Simulation summary

At the PBE+D3(BJ) level, PVC2 in #186 shows a density of states within about 0.2 eV of the Fermi level of 0.650 states/eV per atom.
According to DFT (PBEsol), Mo2W5 in #69 (under uniaxial strain of +3.6% in the [010] direction) has a density of states within about 0.2 eV of the Fermi level of 0.538 states/eV per atom, an energy relative to the unstrained cell of 21.59 meV/atom and a uniaxial stress, positive in tension of 12.40 GPa.
According to DFT (PBEsol), TbYNi4 in F-43m (+2% biaxial strain in the (001) plane, other dimensions held) has a density of states within about 0.2 eV of the Fermi level of 1.782 states/eV per atom, a spin polarisation near the Fermi level of -71.26 %, a largest spin moment on one atom of 5.776 μB, an energy relative to the unstrained cell of 10.04 meV/atom and a mean in-plane stress, positive in tension of 5.203 GPa.
At the DFT-LDA level, RbCuGaN2 in P-4m2 shows a density of states within about 0.2 eV of the Fermi level of 0.266 states/eV per atom, a spin polarisation near the Fermi level of -7.77 % and a largest spin moment on one atom of 0.365 μB.
According to DFT-LDA, Pb3Ge2Si in #156 (P = 1 GPa) has a density of states within about 0.2 eV of the Fermi level of 0.080 states/eV per atom.
At the DFT (PBEsol) level, AgW in #67 shows a density of states within about 0.2 eV of the Fermi level of 0.488 states/eV per atom, a mean Fermi velocity of 5.657 10⁵ m/s, a Drude plasma energy (mean over directions) of 5.732 eV and a resistivity times mean free path, ρλ (mean over directions) of 10.61 10⁻¹⁶ Ω m².
According to r2SCAN meta-GGA, PdZr in #221 (with the lattice vectors of TiPd) has a density of states within about 0.2 eV of the Fermi level of 0.977 states/eV per atom and a mean Fermi velocity of 5.918 10⁵ m/s.
According to vdW-DF2, RhFe in Cmmm has a density of states within about 0.2 eV of the Fermi level of 1.232 states/eV per atom, a mean Fermi velocity of 3.803 10⁵ m/s, a spin polarisation near the Fermi level of -23.65 % and a largest spin moment on one atom of 2.832 μB. In experiments on RhFe (CsCl type, Pm-3m), the ordered moment is 3.3 μB (for Fe, antiferromagnetic phase, neutron diffraction).